DFT results

Task: estimate the r2SCAN+rVV10 result for tetragonal Ba2Ir9Al9 (P4/nmm, No. 129).
Answer: weighted surface energy γ̄ (Wulff shape) 0.66 J m-2, area fraction of the dominant facet family in the Wulff shape 77 %, particle flatness (Wulff model) 6.4, sphericity of the Wulff shape 0.55 and formation energy E_f of 5 nm NPs -0.736 eV atom⁻¹

Q: What does hybrid DFT (HSE06) give for tetragonal Y3O3TeI (P4/nmm, No. 129)?
A: The calculated minimum direct energy gap is 2.95 eV.